DFT results

We ran HSE06 ΔSCF on r2SCAN geometries on an In atom (neighbours O at 2.08, 2.15, 2.19, 2.21, 2.24 and 2.39 Å; nearest metal In at 3.18 Å; 3.15 Å from the defect) at interstitial H (charge +1; as a hydroxyl; nearest metals Ga at 2.3 Å, Ga at 2.3 Å, Ga at 2.5 Å, Ga at 2.9 Å and In at 3.2 Å) in amorphous In-Ga-O with In:Ga = 1:1 (remark: not checked against measurements; a learned potential made the glass; without the cell's charged background, about 0.2 eV higher per unit of positive charge) and found that its In 3d BE shift vs. mean In BE of the defect-free film is 0.00 eV.
When the gas-phase ion-pair formation e⁻ + SiOF(OH) → SiO(OH)⁺ + F⁻ + e⁻ is calculated with CCSD(T)//ωB97X-D3(BJ) (remark: not checked against measurements), the thermochemical threshold at 0 K is 12.10 eV.
We ran r2SCAN on r2SCAN+rVV10 geometries on a C atom (in a molecule with no bond to the surface; bonded to 2 C and Si) of intact adsorbed SiPh(OMe)3 on α-cristobalite SiO2(101) surface with 4.9 single silanol groups per nm² (coverage 0.61 per nm²) and found that its initial-state Bader charge of C (no core hole) is -0.69 e, its Bader charge on C in the core-hole state, including the charge of the hole is -1.52 e and its screening electrons gained by the adsorbate with the core hole (Bader count, which overstates charge transfer) is 0.05.
When a freestanding (001)-oriented HfO2 thin film 8 cation layers thick, cut from the ferroelectric orthorhombic Pca2_1 phase (polar axis c, with 1 × (F⁻ added on the positive face and O replaced by F on the negative face) per 26 Å² cell) is calculated with r2SCAN+rVV10 (remark: not checked against measurements), the interlayer relaxation between cation layers 7 and 8 relative to the bulk (numbered from the positive polar surface) is -1.0 %.
We ran RPBE on rescaled r2SCAN geometries on an unsupported (110) film with a thickness of 1.21 nm, made of metallic rhodium (Rh) in Fm-3m (9 atomic layers, with 9.8 Cl atoms/nm² adsorbed in an ordered layer on the top face, 300 K, current along [001]) (remark: not checked against measurements; functionals differ widely on its moments; the adsorbed atoms are so close that they probably repel and overlap) and found that its width-normalized ballistic conductance is 20.1 G₀/nm, its ballistic conductance per unit cross-sectional area is 1.27 ×10¹⁵ S/m², its ballistic conductance per unit area relative to bulk is 0.545, its conductivity normalised by its bulk value at the same constant τ is 0.271 and its ballistic conductance relative to the clean film along the same crystal direction is 0.798.
When HCN adsorbed on the Al/Ni-terminated NiAl(110) surface is calculated with detailed balance with unit sticking on rev-vdW-DF2 (remark: this method missed its lab check on binding energies), the base-10 logarithm of the desorption rate constant in s⁻¹ at 200 °C is 4.2, the base-10 logarithm of the desorption rate constant in s⁻¹ at 300 °C is 6.4 and the base-10 logarithm of the desorption rate constant in s⁻¹ at 400 °C is 7.9.
When an unsupported (11-20) slab of corundum-type α-Al2O3 (space group R-3c) containing 6 cation layers (indexed on a 4.8 × 4.8 × 13.0 Å cell, with 4 H2O taken up on each face per 36 Å² cell) is calculated with PBEsol on r2SCAN+rVV10 geometries (remark: the same calculation in r2SCAN+rVV10 missed its lab check), the surface energy γ (mean of both faces, relative to the crystal and free H2O at 0 K) is -0.56 J/m² and the E_ads per H2O on the clean slab (negative if exothermic) is -1.509 eV.
We ran r2SCAN on r2SCAN+rVV10 geometries on a surface Si atom (bonded to Cl and 2 Si, and to C of the adsorbate; 1.8 Å below the adsorbate-free surface's top heavy atom; one of 2 alike) beside reacted C2H4 (inserted into a surface Si-Si bond) on Si(100)-(2×1):Cl with Cl–Si–Si–Cl dimers (coverage 0.85 per nm²) (remark: other products may be lower) and found that its initial-state Bader charge of Si (no core hole) is 1.36 e and its Bader charge on Si in the core-hole state, including the charge of the hole is 0.19 e.
When L10 TiGa in P4/mmm ((111) top surface, current along [1-10], single crystal with fully diffuse surfaces) is calculated with r2SCAN + a Boltzmann size-effect model (remark: not checked against measurements; its bulk resistivity comes from a calculation that missed its lab check), the electrical resistivity at T = 295 K for a square cross-section interconnect line with 5 nm width is 32.1 μΩ-cm, the electrical resistivity at T = 295 K for a square cross-section interconnect line with 10 nm width is 21.6 μΩ-cm and the electrical resistivity at T = 295 K for a square cross-section interconnect line with 20 nm width is 16.5 μΩ-cm.
When an unsaturated Si bond (backing atoms Ge, Ge, Si) in the vicinity of the boundary between HfO2/SiO2 and Si0.75Ge0.25(001) constrained to the Si in-plane lattice parameter (0.6 Å into the Si0.75Ge0.25 from interface 4, the lower (001) face of Si0.75Ge0.25 against SiO2, total charge 0, reaction: Si-F + H2O → Si-OH + HF) is calculated with r2SCAN meta-GGA (remark: one path at one site in one model; only H's modes are counted, with one too many at the saddle; not checked against measurements), the ΔE_ZPE‡ (forward, H) is -0.085 eV, the ZPE correction to the forward barrier (D) is -0.060 eV, the ΔE_ZPE,rev (H) is -0.062 eV, the change in reverse barrier height due to zero-point energy, D case is -0.044 eV, the ΔE_ZPE (reaction, H) is -0.023 eV and the zero-point vibrational energy (ZPVE) correction to the energy of reaction, deuterium case is -0.016 eV.
We ran r2SCAN + Boltzmann transport with electron-phonon scattering on HfIr3 in Pm-3m (remark: this method missed its lab check) and found that its phonon-limited electrical resistivity at 295 K is 10.6 μΩ-cm and its λ_mfp at 295 K, from ρλ/ρe-ph is 7.99 nm.
We ran HSE06-D3(BJ)//r2SCAN+rVV10 on the reaction SiCl4(g) → SiCl3* + Cl* (dissociative adsorption; SiCl3 goes to the C atom and Cl to the Si atom) at two bonded surface atoms (bare Si and bare C) on otherwise H-covered 4H-SiC(11-20) (1.07 nm² cell) (remark: r2SCAN+rVV10 missed its lab check on barriers) and found that its surface reaction barrier from the adsorbed reactant, E_act is 0.38 eV, its apparent activation energy (TS relative to the separated reactants) is -0.26 eV, its activation energy of the reverse reaction is 1.69 eV and its overall reaction barrier, maximum energy rise from any state to a subsequent state is 0.38 eV.
We ran scalar-relativistic LDA on a free pair of neutral chlorine and vanadium atoms (lowest electronic state found, relative to the separate atoms) (remark: not checked against measurements) and found that its two-body interaction energy at 1.1 Å separation is 42.72 eV, its two-body interaction energy at 1.2 Å separation is 26.52 eV, its two-body interaction energy at 1.3 Å separation is 15.58 eV, its two-body interaction energy at 1.4 Å separation is 8.242 eV, its two-body interaction energy at 1.5 Å separation is 3.320 eV and its two-body interaction energy at 1.6 Å separation is 0.085 eV.
When a Ga atom (bonded to 4 O; 2.92 Å from the defect) at interstitial H (charge +1; as a hydroxyl; nearest metals In at 2.5 Å, In at 2.7 Å, Ga at 2.7 Å, Ga at 2.9 Å and In at 3.1 Å) in InGaZnO4 with an amorphous structure is calculated with LAK on r2SCAN geometries (remark: such values missed their lab check; a learned potential made the glass), the C_Q (e²qQ/h) of ⁷¹Ga is 15.4 MHz.
We ran r2SCAN meta-GGA on one H atom captured in an O vacancy in a-InGaZnO_x (In:Ga:Zn = 1:3:6) (charge +1, with H bonded to Ga at 1.65 Å, Zn at 1.94 Å, and 2.65 Å from the nearest O) (remark: a learned potential made the glass; this method's wavenumbers just missed their lab check) and found that its frequency of the highest harmonic H mode is 1574 cm-1 and its Bader charge of H is -0.46 e.
We ran r2SCAN meta-GGA on InP (F-43m) with Si on 1.56% of the P sites (3.1×10²⁰ cm⁻³) (periodic array of neutral dopants, at the undoped r2SCAN+rVV10 lattice, no spin-orbit coupling) (remark: not checked against measurements) and found that its EV − EF (undoped host with the same number of holes in jellium) is 0.112 eV.
When the protolytic cleavage of a ligand from RhCl(CO)2 by (CH3)2NNH2 yielding Rh(CH3N(CH3)NH)(CO)2 and HCl in the gas phase is calculated with ωB97X-D3(BJ), the molar activation entropy from infinitely separated reactants along the singlet reaction path at 1 bar and 298 K is -201.4 J/(mol K) and the ΔZPVE from the separated reactants to the singlet TS is 2.8 kJ mol⁻¹.
We ran RPBE on r2SCAN geometries on Ni migration by the vacancy mechanism in ZrN in Fm-3m (on N's site, paired with a vacancy of N, rich limits set by the pure elements or spontaneous vacancies, ignoring other compounds) (remark: the same calculation in r2SCAN missed its lab check; diffusion in real samples may be far faster) and found that its Ea for diffusion, equilibrium cv, Zr-rich is 2.75 eV and its Ea for diffusion, equilibrium cv, N-rich is 4.72 eV.
When molecular O2 trapped interstitially in an amorphous In/Ga/Zn oxide, In:Ga:Zn = 1:1:2 (at a site beside a void where it rests at charge 0 as a triplet O2 molecule, with O bonded to no metal, and O bonded to Zn at 2.36 Å, Zn at 2.44 Å, Fermi level at the conduction band minimum, against O2 gas) is calculated with HISS (remark: a learned potential made the glass; not checked against measurements, and a related check on crystals missed; without dispersion; one site in one model), the E_f (q = 0) is 1.75 eV, the E_f (q = -1) is 0.56 eV and the E_f (q = -2) is -0.57 eV.
We ran BEEF-vdW on rescaled rev-vdW-DF2 geometries on the PtSi(011) slab with one Mo atom substituted at the Pt site 1.0 Å below its Si-terminated surface (axes b < a < c) (remark: the same calculation in rev-vdW-DF2 missed its lab check on pure metals) and found that its substitutional formation energy E_form (Mo supplied by solid molybdenum, Pt removed to solid platinum) is 1.35 eV and its energy change on moving the impurity to this site from an equivalent site 4.0 Å below the surface is 0.56 eV.
We ran r2SCAN meta-GGA on a Ga atom (bonded to 4 O; 3.05 Å from the defect) at interstitial H (charge -1; as a hydroxyl; nearest metals Ga at 2.5 Å, Ga at 2.6 Å, Ga at 2.6 Å, Ga at 2.7 Å and Ga at 3.0 Å) in Ga2O3 with an amorphous structure (remark: such values missed their lab check; a learned potential made the glass; metals trap two of the electrons, and in HSE06 such forms are almost never as stable as charge +1) and found that its C_Q (e²qQ/h) of ⁷¹Ga is -16.9 MHz and its EFG asymmetry parameter η is 0.22.
We ran rev-vdW-DF2 on RuO4 adsorbed on Ru(0001) precovered with 5.9 NH per nm² (1.02 nm² cell) (remark: an adsorbed state may be short-lived) and found that its shortest adsorbate-surface Ru-Ru bond length is 2.46 Å, its shortest O–Ru bond length between adsorbate and surface is 1.98 Å and its longest ruthenium-oxygen bond length in the adsorbate is 2.14 Å.
When antimony on the boron site in c-boron nitride (charge +2, no free-carrier scattering, 1e20 defects/cm³) is calculated with PBEsol (partly with r2SCAN force constants) + T-matrix and Boltzmann transport (remark: the same calculation in r2SCAN missed its lab check on dopants that give free carriers; the defect's scattering is probably a little low; from a small supercell, whose images affect the defect strongly), the mean phonon relaxation rate due to defect scattering at 3 THz is 4.3 ns⁻¹, the mean phonon relaxation rate due to defect scattering at 4 THz is 34 ns⁻¹, the mean phonon relaxation rate due to defect scattering at 6 THz is 650 ns⁻¹, the mean phonon relaxation rate due to defect scattering at 8 THz is 97 ns⁻¹, the mean phonon relaxation rate due to defect scattering at 12 THz is 74 ns⁻¹ and the mean phonon relaxation rate due to defect scattering at 16 THz is 100 ns⁻¹.
When a regular Si-N bond near the interface of Si3N4 on the polar faces of GaN (1.1 Å into the amorphous Si3N4 from interface 2, the N face, (000-1), of GaN against Si3N4, total charge 0, reaction: Si-N + H2O → Si-OH + H-N) is calculated with r2SCAN meta-GGA (remark: one path at one site in one model; the bonds that change differ from those named; an end point may not be fully relaxed; may include a change elsewhere in the stack; not checked against measurements), the relative energy of the initial state (zero: separated neutral site and H2O gas molecule) is -0.18 eV.
When gaseous GaC7H19N2, the monomer of Ga2(C7H17N2)2H4 (C7H17N2 has SMILES CN(C)CC(C)(C)C[NH-]) (from the crystal with space group P21/c, 2 formula units per primitive cell) is calculated with rev-vdW-DF2, the dipole moment is 4.44 D.
When SiMe3(NMe2) adsorbed on bare monoclinic WO3(001) (coverage 0.92 per nm², intact) is calculated with ωB97M-V//r2SCAN+rVV10 (remark: not checked against measurements), the ΔE_ads (negative means binding) is -1.04 eV.
We ran PBE0-D3(BJ) on the gas-phase reaction Sc(MeCp)3 + H2O → Sc(MeCp)2(OH) + MeCpH (remark: not checked against measurements; the reactants first form a complex; the barrier from the reactants' complex may be much higher) and found that its one-step enthalpic barrier at 298 K, measured from the isolated reactants is -27.2 kJ mol⁻¹ and its entropy change from separated reactants to the transition state of one step (298 K, 1 bar) is -147 J/(mol K).
We ran LDA on r2SCAN+rVV10 geometries on (0001)-oriented wurtzite AlN between shorted (001)-oriented platinum electrodes (8 cation planes thick, fcc Pt strained to fit the film, abrupt single-domain model) (remark: not checked against measurements) and found that its out-of-plane electric field in the film (negative when opposite to the polarization) is 0.7 MV/cm.
When an O atom (neighbours Ga at 1.86 Å (which has 4 O), Ga at 1.88 Å (4 O), Ga at 1.89 Å (4 O)) in amorphous In-Ga-Zn-O (In:Ga:Zn = 1:3:2) (defect-free, quenched sample 4, 1 eV broadening, energy scale calibrated to ZnO's measured peak) is calculated with r2SCAN with a full core hole (remark: not checked against measurements; a learned potential made the glass), the O K-edge absorption cross section at the 1st of 2 peaks is 1.11 Mb and the O K-edge absorption cross section at the 2nd of 2 peaks is 1.36 Mb.
When the dissociation step *cyclo[CH(SiH2)CHCHCHCH] → *C5H5 + *SiH2 on TiSi2(021) (C49 phase, Si-terminated, axes a < c < b) is calculated with optB88-vdW//rev-vdW-DF2 (remark: the same calculation in rev-vdW-DF2 missed its lab check), the reaction barrier measured from the adsorbed reactant is 0.61 eV.
We ran scalar-relativistic PBE0 on an isolated pair of neutral Ti and V atoms (lowest electronic state found, classical scattering by the repulsive part of the potential, by centre-of-mass energy) (remark: not checked against measurements) and found that its MTCS at 100 eV is 2.93 Å², its MTCS at 300 eV is 1.80 Å², its MTCS at 1000 eV is 0.973 Å² and its MTCS at 3000 eV is 0.468 Å².
When vacant N site near the boundary between Al2O3 and GaN(0001) (6.2 Å into the GaN from interface 2, the N face, (000-1), of GaN against Al2O3, at a site bonded to 4 Ga) is calculated with HSE06 hybrid DFT (remark: one site in one model; this method missed its lab check), the one third of the trace of the 69Ga hyperfine tensor A, atom with the most spin, charge state 0 is 968.4 MHz.